Calculated properties

According to DFT-r2SCAN, CaMg₂F₆ (C2/m) has an elongation of the Wulff shape of 1.282, an ECS flatness of 1.02, a Wulff area ratio A_{hkl}/A_total for the dominant form of 41 %, a mean specific surface energy of the Wulff polyhedron of 0.64 J/m2, a formation energy at a particle size of 5 nm of -3.862 eV per atom and a sphericity of the Wulff shape of 0.90.
According to DFT-r2SCAN, La₃Ge₂Si₂ (C2/m) has an elongation of the Wulff shape of 1.04, an ECS flatness of 1.088, a Wulff area ratio A_{hkl}/A_total for the dominant form of 30 %, a mean specific surface energy of the Wulff polyhedron of 0.86 J/m2, a formation energy at a particle size of 5 nm of -0.683 eV per atom and a sphericity of the Wulff shape of 0.92.
According to r²SCAN+rVV10, Zr3In2Al (P4/mmm) has an elongation of the Wulff shape of 1.17, an ECS flatness of 1, a mean specific surface energy of the Wulff polyhedron of 1.68 J/m2, a formation energy at a particle size of 5 nm of -0.185 eV per atom and a sphericity of the Wulff shape of 0.94.
At the DFT-r2SCAN level, Na₃Au₂Sn (Fmm2) shows an elongation of the Wulff shape of 1.13, an ECS flatness of 1.184, a Wulff area ratio A_{hkl}/A_total for the dominant form of 43 %, a mean specific surface energy of the Wulff polyhedron of 0.40 J/m2, a formation energy at a particle size of 5 nm of -0.262 eV per atom and a sphericity of the Wulff shape of 0.94.
At the DFT-r2SCAN level, NbGaGe (Cmcm) shows an elongation of the Wulff shape of 1.1, an ECS flatness of 1.19, a Wulff area ratio A_{hkl}/A_total for the dominant form of 29 %, a mean specific surface energy of the Wulff polyhedron of 1.44 J/m2, a formation energy at a particle size of 5 nm of -0.163 eV per atom and a sphericity of the Wulff shape of 0.92.
According to DFT-r2SCAN, NbMo₂O₈ (P-3m1) has an elongation of the Wulff shape of 1, an ECS flatness of 2.68, a Wulff area ratio A_{hkl}/A_total for the dominant form of 60 %, a mean specific surface energy of the Wulff polyhedron of 0.28 J/m2, a formation energy at a particle size of 5 nm of -2.239 eV per atom and a sphericity of the Wulff shape of 0.74.
According to DFT-r2SCAN, Y₅Re₂O₁₂ (C2/m) has an elongation of the Wulff shape of 1.19, an ECS flatness of 1.2, a Wulff area ratio A_{hkl}/A_total for the dominant form of 52 %, a mean specific surface energy of the Wulff polyhedron of 1.20 J/m2, a formation energy at a particle size of 5 nm of -3.052 eV per atom and a sphericity of the Wulff shape of 0.89.
According to r²SCAN+rVV10, Cd2SnSiAs4 (I-4) has an elongation of the Wulff shape of 1.02, an ECS flatness of 1, a Wulff area ratio A_{hkl}/A_total for the dominant form of 40 %, a mean specific surface energy of the Wulff polyhedron of 0.76 J/m2, a formation energy at a particle size of 5 nm of -0.028 eV per atom and a sphericity of the Wulff shape of 0.95.
At the r²SCAN+rVV10 level, Sc₃Sb₂Te (Immm) shows an elongation of the Wulff shape of 1.01, an ECS flatness of 1, a mean specific surface energy of the Wulff polyhedron of 0.691 J/m2, a formation energy at a particle size of 5 nm of -1.066 eV per atom and a sphericity of the Wulff shape of 0.82.
At the r²SCAN+U level, gadolinium molybdate (Gd₂Mo₃O₁₂) (C2/c) shows an elongation of the Wulff shape of 1.331, an ECS flatness of 1.13, a Wulff area ratio A_{hkl}/A_total for the dominant form of 36 %, a mean specific surface energy of the Wulff polyhedron of 0.56 J/m2, a formation energy at a particle size of 5 nm of -2.541 eV per atom and a sphericity of the Wulff shape of 0.91.
At the r²SCAN+rVV10 level, PbLa₄Se₃ (I4/mmm) shows an elongation of the Wulff shape of 1.05, an ECS flatness of 1, a mean specific surface energy of the Wulff polyhedron of 0.71 J/m2, a formation energy at a particle size of 5 nm of -1.719 eV per atom and an area fraction of {001} facets in the Wulff shape of 31.2 %.
At the DFT-r2SCAN level, GdTl₂ (Cmmm) shows an elongation of the Wulff shape of 1.1, an ECS flatness of 1.03, a mean specific surface energy of the Wulff polyhedron of 0.751 J/m2, a formation energy at a particle size of 5 nm of -0.197 eV per atom and a sphericity of the Wulff shape of 0.93.
According to DFT-r2SCAN, TiGeSb (P4/nmm) has an elongation of the Wulff shape of 1, an ECS flatness of 1.25, a Wulff area ratio A_{hkl}/A_total for the dominant form of 35.9 %, a mean specific surface energy of the Wulff polyhedron of 1.10 J/m2, a formation energy at a particle size of 5 nm of -0.281 eV per atom and a sphericity of the Wulff shape of 0.95.
At the r²SCAN+rVV10 level, tristrontium aluminate (Sr₃Al₂O₆) (I4/mmm) shows an elongation of the Wulff shape of 1, an ECS flatness of 1.24, a Wulff area ratio A_{hkl}/A_total for the dominant form of 37 %, a mean specific surface energy of the Wulff polyhedron of 1.10 J/m2, a formation energy at a particle size of 5 nm of -3.118 eV per atom and a sphericity of the Wulff shape of 0.891.
According to r²SCAN+rVV10, ZnIn₂SnO₆ (R3) has an elongation of the Wulff shape of 1 and a sphericity of the Wulff shape of 0.95.
At the DFT-r2SCAN level, CrB-type yttrium monosilicide shows an elongation of the Wulff shape of 1.13, an ECS flatness of 1.05, a Wulff area ratio A_{hkl}/A_total for the dominant form of 63 %, a mean specific surface energy of the Wulff polyhedron of 1.16 J/m2, a formation energy at a particle size of 5 nm of -0.687 eV per atom and a sphericity of the Wulff shape of 0.89.
At the DFT-r2SCAN level, cubic magnesium germanide shows an elongation of the Wulff shape of 1, an ECS flatness of 1, a Wulff area ratio A_{hkl}/A_total for the dominant form of 100 %, a mean specific surface energy of the Wulff polyhedron of 0.653 J/m2, a formation energy at a particle size of 5 nm of -0.227 eV per atom and a sphericity of the Wulff shape of 0.85.
At the DFT-r2SCAN level, In₂(CN₂)₃ (R-3c) shows an elongation of the Wulff shape of 1.96, an ECS flatness of 1, a Wulff area ratio A_{hkl}/A_total for the dominant form of 95 %, a mean specific surface energy of the Wulff polyhedron of 0.49 J/m2, a formation energy at a particle size of 5 nm of 0.025 eV per atom and a sphericity of the Wulff shape of 0.76.
At the r²SCAN+rVV10 level, Eu3Tl2 (C2/c) shows an elongation of the Wulff shape of 1.16, an ECS flatness of 1.01, a Wulff area ratio A_{hkl}/A_total for the dominant form of 25 %, a mean specific surface energy of the Wulff polyhedron of 0.766 J/m2, a formation energy at a particle size of 5 nm of -0.258 eV per atom and a sphericity of the Wulff shape of 0.95.
At the r²SCAN+rVV10 level, Y₂PS (R-3m) shows an elongation of the Wulff shape of 1, an ECS flatness of 1, a Wulff area ratio A_{hkl}/A_total for the dominant form of 100 %, a mean specific surface energy of the Wulff polyhedron of 0.94 J/m2, a formation energy at a particle size of 5 nm of -1.978 eV per atom and a sphericity of the Wulff shape of 0.81.
At the r²SCAN+rVV10 level, LaZn₃As₃ (Pnma) (remark: with most of the surface rearranged) shows an elongation of the Wulff shape of 1.023, an ECS flatness of 1.17, a Wulff area ratio A_{hkl}/A_total for the dominant form of 41 %, a mean specific surface energy of the Wulff polyhedron of 0.78 J/m2, a formation energy at a particle size of 5 nm of -0.579 eV per atom and a sphericity of the Wulff shape of 0.91.
According to r²SCAN+rVV10, MnNi₄ (I4/m) has an elongation of the Wulff shape of 1.01, an ECS flatness of 1, a mean specific surface energy of the Wulff polyhedron of 2.50 J/m2, a formation energy at a particle size of 5 nm of 0.107 eV per atom and a sphericity of the Wulff shape of 0.95.
At the DFT-r2SCAN level, Ho₃ScO₆ (R-3) shows an elongation of the Wulff shape of 1, an ECS flatness of 1.06, a Wulff area ratio A_{hkl}/A_total for the dominant form of 26 %, a mean specific surface energy of the Wulff polyhedron of 1.47 J/m2, a formation energy at a particle size of 5 nm of -3.767 eV per atom and a sphericity of the Wulff shape of 0.94.
At the DFT-r2SCAN level, Y₄InN₃ (P6₃/mmc) shows an elongation of the Wulff shape of 1.1, an ECS flatness of 1, a mean specific surface energy of the Wulff polyhedron of 1.45 J/m2, a formation energy at a particle size of 5 nm of -1.392 eV per atom, a sphericity of the Wulff shape of 0.95 and an area fraction of {0001} facets in the Wulff shape of 10.4 %.